Simulation summary

LAK on r2SCAN geometries run on InGaZnO4 (amorphous, quench rate = 270 K/ps), H atom (neighbours Zn at 1.59 Å (which has 3 O), Zn at 1.68 Å (3 O); nearest O at 2.51 and 2.57 Å) at an O vacancy holding one H (charge 0; as H on metal; the missing O was bonded to 2 In and 2 Zn; nearest metals Zn at 1.7 Å, Zn at 1.7 Å, In at 2.7 Å, Ga at 3.0 Å and In at 3.2 Å) (remark: not checked against measurements; a learned potential made the glass; the structure isn't a minimum in HSE06; it may ionize in a larger cell; this form is never the stable one in HSE06) finished: ¹H isotropic hyperfine coupling constant = 8.9 MHz, ¹H hyperfine coupling tensor principal component (smallest in magnitude) = 7.5 MHz, ¹H hyperfine coupling tensor principal component (intermediate in magnitude) = 8.3 MHz, principal ¹H hyperfine coupling constant of greatest magnitude = 10.8 MHz